Computed values

alpha-cristobalite SiO2 (101) surface carrying 4.9 × 10¹⁴ single silanols/cm², band of the skeletal bend at C bonded to O and Ru (mixed with the symmetric Ru-C stretch of C bonded to O and Ru; skeletal bend at Ru bonded to six C and O; the 2nd highest in wavenumber of 3 such; one mode per cell) at the reacting site after the step Ru(chd)(CO)3 → Ru(chd)(CO)2* + CO (chd = 1,3-cyclohexadiene), cell covering 1.6 square nanometres by rev-vdW-DF2 (remark: not checked against measurements; the product may have lower forms) => surface-normal component of the infrared intensity per cell 0.1 km/mol
amorphous InGaZnO4 with 6.9 OH/nm², band of the torsion of OH bonded to Ga (one mode per cell) at the reacting site before the step O-HfCl3* + H2O → O-HfCl2(OH)* + HCl (earlier: HfCl4 binds at O-H and loses Cl as HCl), cell covering 1.2 square nanometres by PBEsol (remark: not checked against measurements; one small patch, and a learned potential made the glass; other bonds also changed, which the equation doesn't show) => surface-normal component of the infrared intensity per cell 0.6 km/mol
(10-10) surface of β-Si3N4 bearing 4.5 NH2 and 4.5 NH per square nanometer, band of the N-H stretch of hydrogen-bonded NH2 bonded to Hf and Si (one mode per cell) at the reacting site after the step N-H* + Hf(NMe2)4 → N-Hf(NMe2)3* + HNMe2, cell covering 1.3 square nanometres by rev-vdW-DF2 (remark: not checked against measurements; the product may have lower forms) => surface-normal component of the infrared intensity per cell 1.6 km/mol
clean Ru(0001) surface, band of the C-C stretch of CH bonded to two C and Ru (mixed with the bend of CH bonded to two C and Ru; the 2nd highest in wavenumber of 4 such; one mode per cell) at the reacting site after the step C5H5* → C5H4* + H* (earlier: Cp is adsorbed alone), cell covering 1.0 square nanometres by PBEsol (remark: not checked against measurements; the product may have lower forms) => surface-normal component of the infrared intensity per cell 0.0 km/mol
saturated AlN(10-10) with one Al–OH bond per topmost Al and one N–H bond per topmost N, band of the O-H stretch of weakly hydrogen-bonded OH bonded to Al (3 modes per cell) at the reacting site before the step O-H* + Hf(NMe2)4 → O-Hf(NMe2)3* + HNMe2, cell covering 0.9 square nanometres by PBEsol (remark: not checked against measurements; rough, from few k-points) => in-plane infrared intensity I_x + I_y per cell 520 km/mol
bare Ir(111), band of the Si-H stretch of SiH bonded to three Ir (one mode per cell) at the reacting site after the step SiH2Cl* → SiH2* + Cl* (earlier: SiH2Cl2 dissociates at its bond to Cl), 1.0 nm² cell by PBEsol (remark: not checked against measurements; one H had left the Si atom beforehand, which the equation doesn't show; the product may have lower forms) => surface-normal component of the infrared intensity per cell 20 km/mol
pristine Si(001)(2×1), band of the As-H stretch of AsH2 bonded to Si (the lower in wavenumber of 2 such; one mode per cell) at the reacting site after the step AsH3(g) → AsH2* + H* (at the two atoms of one dimer (bare Si and bare Sn)), cell covering 2.4 square nanometres by rev-vdW-DF2 (remark: not checked against measurements; the product may have lower forms) => surface-normal component of the infrared intensity per cell 0.4 km/mol
hydroxylated α-Al2O3(0001), with 15.3 bridging OH per nm², band of the O-H stretch of hydrogen-bonded OH bonded to two Al (2 modes per cell) at the reacting site after the step O-SiMe3* + TiCl4 → O-TiCl3* + SiMe3Cl (earlier: SiMe3(NMe2) binds at O-H and loses NMe2 as HNMe2), 1.4 nm² cell by PBEsol (remark: not checked against measurements; the product may have lower forms) => surface-normal component of the infrared intensity per cell 100 km/mol